First-principles data

crystal & symmetry & system & method & remark & result \\
\hline
PtS & P42/mmc & - & r2SCAN & - & shear modulus (Hill average) 35.59 GPa; Young's modulus (Hill average) 98.69 GPa; elastic constant C11 214.9 GPa; elastic constant C12 58.27 GPa; elastic constant C13 128.1 GPa; elastic constant C33 322.6 GPa \\
Ga$_5$AlP$_4$As$_2$ & P3m1 & -1% uniaxial deformation along [11$\bar{2}$0] & r2SCAN & - & calculated band gap 0.63 eV \\
Al3PAsSb & C222 & -1% uniaxial strain along [010] & r2SCAN & without LO-TO splitting & highest zone-center phonon 406 cm⁻¹ \\
scandium gold oxide (ScAuO$_2$) & R$\bar{3}$m & - & PBEsol & doubtful: two programs disagree under PBEsol & mean linear thermal expansion coefficient at 300 K 4.910 10⁻⁶/K; mean Grüneisen parameter at 300 K 0.848 \\